First-principles data

tetragonal Al₂SbAs [P4/mmm, No. 123] was studied in GGA-PBEsol, where its bulk modulus equals 75 GPa.
Within PET-OMat-S (machine-learned potential), Ni4InSn7 [Amm2] is found to have a bulk modulus of 84 GPa.
Within GGA-PBEsol, orthorhombic BaSrSb₂O₄Cl₂ [Amm2, No. 38] is found to have a bulk modulus of 50 GPa.
ZrNiSi [Pnma] was studied in GGA-PBEsol, where its bulk modulus equals 176 GPa.
Within PET-OMAD-S (machine-learned potential), monoclinic Y₄N₂Br₅Cl [Cm, No. 8] is found to have a bulk modulus of 18 GPa.
rhombohedral Ga₄PAs₂Sb [R3m, No. 160] was studied in GFN1-xTB (tight binding), where its bulk modulus equals 59 GPa.
Within PET-OMAD-S (machine-learned potential), tetragonal LuTi₂Al₄ [I4/mmm, No. 139] is found to have a bulk modulus of 89 GPa.
Within HSE06 hybrid DFT, MgNi2Zn3 [P6/mmm] is found to have a bulk modulus of 102 GPa.
Within PET-OMAD-S (machine-learned potential), rhombohedral Ge₉Sn₅ [R3m, No. 160] is found to have a bulk modulus of 52 GPa.
trigonal Sc₂YAlN₄ [P3m1, No. 156] was studied in GGA-PBEsol, where its bulk modulus equals 143 GPa.
Within HSE06 hybrid DFT, WNiCu2 [P4mm] is found to have a bulk modulus of 189 GPa.
hexagonal FeGeN₂ [P6₃/mmc, No. 194] was studied in PET-OMat-S (machine-learned potential), where its bulk modulus equals 159 GPa.